Calculated properties

At the DFT-r2SCAN level, Ba2Mg3Zn6 in Cmmm shows a plasma energy of 4.21 eV, a root-mean-square Fermi velocity of 5.52 ×10⁵ m/s, a figure of merit ρ$_{0λ}$ of 16.9 ×10⁻¹⁶ Ω m², a minimum plasma frequency of 3.70 eV, an ω$_p$,max of 4.76 eV and a ρ$_{0λ}$ along the best axis of 12.1 ×10⁻¹⁶ Ω m².
According to r2SCAN+U shifted to the HSE06 gap, brownmillerite Fe$_2$Ca$_2$O$_5$ has a zero-frequency electronic refractive index of 2.03, a high-frequency relative permittivity of 4.14, a refractive index at 589 nm of 2.11, a birefringence Δn at long wavelengths of 0.032, a refractive-index anisotropy at 589 nm of 0.035 and an Abbe no. of 18.
According to DFT-r2SCAN, Fe$_2$CoSe$_4$ in C2/m has a maximum spin moment within an atomic sphere of 2.92 μ_B.
According to DFT-r2SCAN, AuPd$_6$Fe$_3$ in P2$_1$/m has an absolute local spin moment on Fe including SOC of 3.48 μ_B and a total spin magnetization with SOC of 11.99 μB per formula unit.
At the DFT-r2SCAN level, Fe$_4$GdB in P6/mmm shows a hyperbolic bandwidth of 0.00 eV and an average imaginary part of the interband relative permittivity (800–2500 nm) of 36.
According to DFT-r2SCAN, CdCs$_2$H$_4$ in Pnma has a V$_{zz}$(Cd) of 1.71 ×10²¹ V/m² and a η$_Q$(Cd) of 0.37.
According to DFT-r2SCAN, BiAuPd in I4mm has a spectral position of the reflectivity minimum of 600 nm and a reflectance R(λ$_{dip}$) of 55 %.
According to r2SCAN+rVV10, C$_8$H$_{20}$AlNO in P$\bar{1}$ has a V$_{zz}$(N) of -15.2 ×10²¹ V/m², a η$_Q$(N) of 0.86, an unsigned quadrupole coupling constant (QCC) of N of 7.52 MHz, a highest NQR transition frequency for N of 7.26 MHz, a V$_{zz}$(Al) of 6.42 ×10²¹ V/m² and a η$_Q$(Al) of 0.90.